Calculated properties

BaTiO3 (Amm2), H substituting for O (next to 2 Ti), 8.33% H / PBEsol / a: 4.015 Å / cell parameter along the b axis: 5.615 Å / unit cell dimension c: 5.615 Å / mean dopant–neighbour distance over the 2 closest atoms: 2.114 Å / change in average atomic volume: -1.017 %
AgInS2 (010) surface (Pna2_1), thickness t = 8.2 Å / LDA (remark: doubtful: it includes the strain energy of another functional's geometry) / surface energy per unit area: 0.48 J/m2